Calculations on Cu2AuAl (space group #139) with DFT (r2SCAN) yield a ρλ product along the least favorable axis of 12.0 ×10⁻¹⁶ Ω m².
With DFT (r2SCAN), we obtain for Ca3CuAl3 (space group #12) a ρλ product along the least favorable axis of 34.2 ×10⁻¹⁶ Ω m².
With DFT (r2SCAN), we obtain for Mg3Pd2Ga7 (space group #166) a ρλ product along the least favorable axis of 18.5 ×10⁻¹⁶ Ω m².
With DFT (r2SCAN), we obtain for Fe3NiRh2 (space group Cmmm) a ρλ product along the least favorable axis of 11.3 ×10⁻¹⁶ Ω m² and a current spin polarization of 56 %.
Calculations on FePd9Sn2 (space group #123) with DFT (r2SCAN) yield a ρλ product along the least favorable axis of 21.3 ×10⁻¹⁶ Ω m² and a current spin polarization of 52 %.
Calculations on La3RuTe2 (space group #139) with r2SCAN+rVV10 yield a ρλ product along the least favorable axis of 141 ×10⁻¹⁶ Ω m².
With DFT (r2SCAN), we obtain for FeTi3S6 (space group #148) a ρλ product along the least favorable axis of 76.8 ×10⁻¹⁶ Ω m² and a current spin polarization of -20 %.
With DFT (r2SCAN), we obtain for Ta2PdAl3 (space group #194) a ρλ product along the least favorable axis of 36.6 ×10⁻¹⁶ Ω m².
Calculations on Hf2NbGe6 (space group #21) with DFT (r2SCAN) yield a ρλ product along the least favorable axis of 20.4 ×10⁻¹⁶ Ω m².
Calculations on SrNiGa2 (space group Cmcm) with DFT (r2SCAN) yield a ρλ product along the least favorable axis of 21.7 ×10⁻¹⁶ Ω m².
With DFT (r2SCAN), we obtain for MoNi2Au (space group #123) a ρλ product along the least favorable axis of 10.2 ×10⁻¹⁶ Ω m².
With DFT (r2SCAN), we obtain for LaCo6Ga6 (space group #71) a ρλ product along the least favorable axis of 25.5 ×10⁻¹⁶ Ω m² and a current spin polarization of 17 %.
With r2SCAN+rVV10, we obtain for La4GaTe3 (space group #13) a ρλ product along the least favorable axis of 41.2 ×10⁻¹⁶ Ω m².
With DFT (r2SCAN), we obtain for Zr3Rh2PdIn2Al (space group #38) a ρλ product along the least favorable axis of 66.6 ×10⁻¹⁶ Ω m².
With DFT (r2SCAN), we obtain for Pt2FeGe (space group Fmmm) a ρλ product along the least favorable axis of 32.3 ×10⁻¹⁶ Ω m².
Calculations on MnCoP (space group Pnma) with DFT (r2SCAN) yield a ρλ product along the least favorable axis of 33.0 ×10⁻¹⁶ Ω m² and a current spin polarization of 44 %.
Calculations on LaY4Te6 (space group #63) with r2SCAN+rVV10 yield a ρλ product along the least favorable axis of 160 ×10⁻¹⁶ Ω m².
With DFT (r2SCAN), we obtain for CaAgAu3 (space group #63) a ρλ product along the least favorable axis of 21.5 ×10⁻¹⁶ Ω m².
Calculations on CoNi6Cu2 (space group #187) with DFT (r2SCAN) yield a ρλ product along the least favorable axis of 14.2 ×10⁻¹⁶ Ω m² and a current spin polarization of 43 %.
With DFT (r2SCAN), we obtain for LaPt2Al5 (space group Immm) a ρλ product along the least favorable axis of 21.1 ×10⁻¹⁶ Ω m².
Calculations on Sr3PtAu (space group Cmmm) with DFT (r2SCAN) yield a ρλ product along the least favorable axis of 62.0 ×10⁻¹⁶ Ω m².
Calculations on Sc2PdZn5 (space group #63) with DFT (r2SCAN) yield a ρλ product along the least favorable axis of 23.0 ×10⁻¹⁶ Ω m².
Calculations on SrNiRuGa2 (space group #119) with DFT (r2SCAN) yield a ρλ product along the least favorable axis of 88.1 ×10⁻¹⁶ Ω m².
With DFT (r2SCAN), we obtain for Ba2InGe3 (space group #8) a ρλ product along the least favorable axis of 34.1 ×10⁻¹⁶ Ω m².